[r2SCAN+U] F13Fe4 (space group P4/mmm, #123): ρ_calc = 3.45 g/cm3, E_compound − E_competing phases = 26 meV per atom
[hybrid DFT (HSE06)] IO3Tl (space group R3m, #160): calculated energy gap = 4.08 eV
[hybrid DFT (HSE06)] Cu2PtS6 (space group Pnnm): calculated direct gap E_g^dir = 0.45 eV
[DFT (r2SCAN)] Fe2Se10Sr7 (space group C2/m, #12): ρ_calc = 4.54 g/cm3, atomisation energy per atom = 4.27 eV atom⁻¹
[r2SCAN+rVV10] Zr3O5Se (space group Pmmn): calculated energy gap = 1.96 eV
[DFT (r2SCAN)] Fe6Rh2N (space group P4mm): total magnetic moment per atom = 0.00 μ_B/atom
[PBE+U] MnFeO(AsO4) (space group C2/c): calculated energy gap = 1.46 eV
[r2SCANh] GaBS3 (space group Cc): total magnetic moment per atom = 0.00 μ_B/atom
[DFT (r2SCAN)] O4PtRh2 (space group P2/m, #10) (remark: the magnetic order is undecided): maximum on-site magnetic moment = 0.18 μ_B, net magnetization = 0.00 T, spin polarization ratio at the Fermi energy (absolute value) = 0.0 %, energetic preference for ferromagnetism over the lowest-lying alternative ordering = -2 meV per magnetic atom
[G₀W₀@r2SCAN (with r2SCAN's spin-orbit coupling added)] Bi2OS2 (space group P4/nmm, #129): calculated min. direct gap (G0W0, incl. SOC) = 0.78 eV, calculated E_g,dir − E_g (G0W0+SOC) = 0.00 eV
[DD-r2SCANH with spin-orbit coupling] Ba2HfS4 (space group I4/mmm, #139): calculated energy gap = 2.04 eV
[constrained RPA (on PBEsol's bands without spin)] Cl3Tc (space group C2/m, #12): on-site Coulomb repulsion U in the frontier d bands from constrained RPA = 2.8 eV, constrained-RPA Hund's rule coupling in the frontier d manifold = 0.26 eV, cRPA U/W ratio of the frontier d bands = 0.59, energy needed to transfer an electron from one ion to another, normalized by its orbitals' broadening from hopping = 0.56
[r2SCANh] Al2MgO4 spinel: total magnetic moment per atom = 0.00 μ_B/atom
[r2SCAN+rVV10] Cs2PdSe4 (space group Ibam, #72): formation enthalpy = -0.80 eV atom⁻¹
[DFT (r2SCAN)] RbIrGe3 (space group I4mm): formation enthalpy = -0.08 eV atom⁻¹
[DFT-PBE] Ca8Ni (space group P-3m1): formation enthalpy = -0.04 eV atom⁻¹
[PET-OMat, harmonic (on a structure that the potential relaxed and DFT didn't)] Ni3O12Pt5 (space group Immm, #71): wavenumber of the lowest-lying q = 0 optical phonon computed with an ML potential (negative for an unstable mode) = 101 1/cm, ω_max(Γ) (MLIP, no LO-TO splitting) = 744 1/cm, lowest phonon frequency at cell-doubling wavevectors from a machine-learning potential (negative if imaginary) = -42 1/cm, largest imaginary phonon frequency from a machine-learning potential (given as negative, 0 if none) = -42 1/cm, MLIP maximum phonon frequency = 760 1/cm
[r2SCAN+rVV10] AsClHg3S4 (space group P63mc, #186): calculated direct gap E_g^dir = 2.11 eV
[r2SCAN+rVV10] Sr3BiO3Cl3 (space group Pnma): atomic volume = 21.8 Å^3/atom
[DFT (r2SCAN)] CrO(AsO4) (space group Cc), element: Li: average binding energy of interstitial Li = 3.24 eV atom⁻¹, V_avg for Li intercalation = 3.24 V, volumetric strain ΔV/V_0 due to filling with Li = 4.9 %, number of Li atoms inserted per formula unit = 1, energy above competing phases after full Li insertion = 147 meV per atom
[r2SCAN+U] MnO6Os2 (space group P312, #149): maximum on-site magnetic moment = 3.87 μ_B, net magnetization = 0.59 T, spin polarization ratio at the Fermi energy (absolute value) = 27 %, energetic preference for ferromagnetism over the lowest-lying alternative ordering = 23 meV per magnetic atom
[DFT (r2SCAN)] K7Ni4S2F7 (space group Cmmm) (remark: the magnetic order is undecided): maximum on-site magnetic moment = 0.45 μ_B, net magnetization = 0.05 T, spin polarization ratio at the Fermi energy (absolute value) = 10 %, energetic preference for ferromagnetism over the lowest-lying alternative ordering = 0.0 meV per magnetic atom
[r2SCAN+U+rVV10] AsCa2Cl5Mn2 (space group P-3m1, #164): atomic volume = 25.0 Å^3/atom
[r2SCAN+U] BaFeO6Si2 (space group P4/m, #83): atomic volume = 14.7 Å^3/atom
[HSEsol] CdMg3S4 (space group Pm-3m, #221): calculated direct gap E_g^dir = 2.23 eV, ρ_calc = 3.62 g/cm3
[DFT (r2SCAN)] HfNiB2 (space group Pnma): ρ_calc = 10.59 g/cm3, E_compound − E_competing phases = 66 meV per atom, atomisation energy per atom = 6.63 eV atom⁻¹, density of states at the Fermi level = 0.44 per eV per atom
[DFT (r2SCAN)] B2CPd2Sr (space group I4/mmm, #139): calculated energy gap = 0.00 eV
[DFT (r2SCAN)] LuZrHgGa2 (space group Pmc21): atomic volume = 20.0 Å^3/atom
[r2SCAN+rVV10] BrCsF2Tl2 (space group P-3m1, #164): ρ_calc = 6.78 g/cm3, atomisation energy per atom = 3.33 eV atom⁻¹
[DFT-PBE] CaRuF5 (space group C2/c): atomic volume = 15.5 Å^3/atom
[DFT (r2SCAN)] ScTe2Th (space group P63/mmc, #194): G = 35.9 GPa, Young's modulus (Y) = 93 GPa
[PBE0] BiF6Rb (space group P42/m, #84): calculated energy gap = 6.48 eV